{"compound": "bare CoSi2(111), ending in a Si-Co-Si trilayer", "system": "surface Co atom (bonded to 7 Si, and to Mo of the adsorbate; 0.8 Å below the adsorbate-free surface's top heavy atom) beside intact adsorbed MoOCl4, coverage 0.91 per nm²", "method": "PBEsol ΔSCF on r2SCAN+rVV10 geometries", "remark": "its lab check passed, but had no case like this; partly dissociated, with a bond stretched by over 18%; at best metastable, as a reacted form is lower", "Co 2p3/2 core-level shift with respect to the substrate line [eV]": -0.10}